Computed values

WRu3Al2, slab cut parallel to the (110) plane, about 8 Å thick ({110} on the underlying cubic axes), with Cu for the outermost Al | PBEsol | work function φ 4.92 eV
Sc5Co4Sn(110) slab (space group P4/mmm), 6.5 Å film | r2SCAN (remark: doubtful) | work function φ 4.00 eV
CaRhP(110) slab (space group I4_1md), 10.2 Å film | r2SCAN | work function φ 3.73 eV
V9W(010) slab (space group P2_1/m), 6.3 Å film | PBEsol | work function φ 4.91 eV
YHf4Co5 (space group P4/mmm), (101) surface, 9.2 Å film | HSE12s | work function φ 3.69 eV
Ti4Fe (space group I4/m), (100) surface, 7.1 Å film | r2SCAN | work function φ 3.52 eV
SrIr2Ge2 (space group I4/mmm), (100) surface, 6.3 Å film | r2SCAN | work function φ 3.90 eV
VCr3(001) slab (space group Cmcm), 8.1 Å film | r2SCAN | work function φ 4.85 eV